Calculated properties

- Ta-Pd compound TaPd [P4/nmm], -1.5% biaxial strain in the (001) plane: HISS (remark: without LO-TO splitting) top optical phonon 219 cm⁻¹
- TaMo2Mn [Immm]: DFT-r2SCAN (remark: without LO-TO splitting) top optical phonon 265 cm⁻¹
- TiZr2S2Se4 [C2/m], +1.5% biaxial strain in the (010) plane: r2SCAN+D3(BJ) (remark: without LO-TO splitting) top optical phonon 316 cm⁻¹
- zirconium titanium sulfide (ZrTi3S8) [R-3m]: PET-OMat-S (machine-learned potential) (remark: without LO-TO splitting) top optical phonon 358 cm⁻¹